First-principles data

1. MnFeNi (No. 107), under biaxial strain of +1.5% in the (001) plane, other dimensions fixed: MEAM (force field) strain energy per atom 5.434 meV atom⁻¹, average of the two in-plane principal stresses (tension taken as positive) 4.752 GPa
2. Li4AgF5 (No. 166), +3% (0001) biaxial strain: PET-MAD-S 1.6 (machine-learned potential) strain energy per atom 7.634 meV atom⁻¹, average of the two in-plane principal stresses (tension taken as positive) 4.176 GPa
3. GeSiO4 (No. 5), +0.75% (001) biaxial strain: rigid-ion Morse (force field) strain energy per atom 0.712 meV atom⁻¹, average of the two in-plane principal stresses (tension taken as positive) 0.840 GPa
4. TiWO5 (Pmn21), +0.75% shear strain between [010] and [100]: MACE-MPA-0 (machine-learned potential) strain energy per atom 0.147 meV atom⁻¹, shear stress component 0.463 GPa
5. NaLiFe2F6 (No. 38), +1% axial strain in the [001] direction: PET-OMat-S (machine-learned potential) (remark: doubtful: it relaxed to a cell whose proportions differ from the given one's by over 8%) strain energy per atom 0.243 meV atom⁻¹, uniaxial stress σ (positive in tension) 0.667 GPa
6. MgCdPI (No. 156), under biaxial strain of +1% in the (0001) plane, other dimensions fixed: PBEsol+D3(BJ) strain energy per atom 2.174 meV atom⁻¹, average of the two in-plane principal stresses (tension taken as positive) 1.195 GPa
7. 2H-GaSb, -0.5% (0001) biaxial strain: PET-OMAD-S+D3(BJ) (machine-learned potential) strain energy per atom 0.481 meV atom⁻¹, average of the two in-plane principal stresses (tension taken as positive) -0.582 GPa
8. AlGaZnO4 (No. 160), +3% axial strain in the [11-20] direction: PET-OMat-S (machine-learned potential) strain energy per atom 3.858 meV atom⁻¹, uniaxial stress σ (positive in tension) 3.873 GPa
9. SrPbTi2O6 (No. 123), +0.75% (001) biaxial strain: DFT (r2SCAN) strain energy per atom 1.348 meV atom⁻¹, average of the two in-plane principal stresses (tension taken as positive) 2.667 GPa
10. ZrMoS4, sheet, +0.5% biaxial strain in its plane: DFT (PBE) strain energy per atom 0.755 meV atom⁻¹, mean normal membrane stress (tension positive) 0.619 N/m
11. GeSb2Se4, atomically thin sheet, +2% in-plane uniaxial strain perpendicular to the shortest lattice vector: DFT-LDA strain energy per atom 2.313 meV atom⁻¹, σ_2D (uniaxial, tensile positive) 1.836 N/m
12. InGaZnO4 (No. 160), under biaxial strain of +2% in the (0001) plane, other dimensions fixed: PET-MAD-S 1.6 (machine-learned potential) strain energy per atom 10.92 meV atom⁻¹, average of the two in-plane principal stresses (tension taken as positive) 7.181 GPa
13. Ge3Si5 (No. 38), +4.5% (001) biaxial strain: CHGNet 0.3.0 (machine-learned potential) strain energy per atom 13.04 meV atom⁻¹, average of the two in-plane principal stresses (tension taken as positive) 2.351 GPa
14. BaMg2Pb2 (P4/nmm), -0.75% biaxial strain in the (001) plane: PET-OMat-S (machine-learned potential) strain energy per atom 0.628 meV atom⁻¹, average of the two in-plane principal stresses (tension taken as positive) -0.427 GPa
15. VHfS2Se2, atomically thin sheet, +1% in-plane biaxial strain: MACE-MPA-0 (machine-learned potential) strain energy per atom 1.616 meV atom⁻¹, mean normal membrane stress (tension positive) 0.709 N/m
16. Pt2Cu3 (No. 166), under biaxial strain of +2% in the (11-20) plane, other dimensions fixed: MEAM (force field) strain energy per atom 12.75 meV atom⁻¹, average of the two in-plane principal stresses (tension taken as positive) 7.180 GPa